First-principles data

Compound, Symmetry, System, Method, Remark, Result
TaMoS4, P-6m2, "Cr substituting for Mo, (0001)-oriented, in-plane biaxial strain of +1%, 1 of 4 sites doped", PBE+D3(BJ), doubtful, density of states within about 0.4 eV of the Fermi level 0.348 states/eV per atom
NbMoSe2Te2, P-6m2, "neutral Te-on-Se antisite, 24-atom cell", r2SCAN, -, density of states within about 0.4 eV of the Fermi level 0.440 states/eV per atom
ordered NbSTe0.5Se0.5, -, sheet, PBE, doubtful, density of states within about 0.4 eV of the Fermi level 0.687 states/eV per atom
TaWS2Se2, P3m1, "I substituting for Se (next to 3 W), 1 out of 8", rVV10, "doubtful: the cells may differ in a second way, such as a distortion that only some of them made, so their differences needn't come from the stated change", density of states within about 0.4 eV of the Fermi level 0.409 states/eV per atom
NbSiC2, P6_3mc, -, optB88-vdW, -, density of states within about 0.4 eV of the Fermi level 0.408 states/eV per atom
PdPb2, I4/mcm, "Pt substituting for Pd, 25% Pt-doped", SCAN, -, density of states within about 0.4 eV of the Fermi level 0.458 states/eV per atom
Pb3Ge8C, Pm, "P substituting for Ge (site 7 of 8), 12.5% P-doped", WC, -, density of states within about 0.4 eV of the Fermi level 0.347 states/eV per atom
MoSi4C5, R3m, "neutral C vacancy (site 4 of 5), 40-atom cell", GFN1-xTB (tight binding), -, density of states within about 0.4 eV of the Fermi level 0.289 states/eV per atom
BaFe2Se3, Cmcm, "neutral vacant Se site (4-fold site), 24 atoms per supercell", LDA, doubtful, density of states within about 0.4 eV of the Fermi level 0.762 states/eV per atom; spin polarisation near the Fermi level -2.97 %; net spin moment of the cell 5.421 μB; largest spin moment on one atom 1.963 μB
Re3MoO12, Im-3m, "neutral vacant Re site, 32 atoms per supercell", LDA, doubtful, density of states within about 0.4 eV of the Fermi level 0.424 states/eV per atom
Ti5Ge3, P6_3/mcm, "neutral Ti interstitial, 32 atoms per supercell", PBE, -, density of states within about 0.4 eV of the Fermi level 0.791 states/eV per atom
Pb2RuTaO6, P4/mmm, -, PBEsol, -, density of states within about 0.4 eV of the Fermi level 0.293 states/eV per atom; spin polarisation near the Fermi level -29.92 %; largest spin moment on one atom 0.564 μB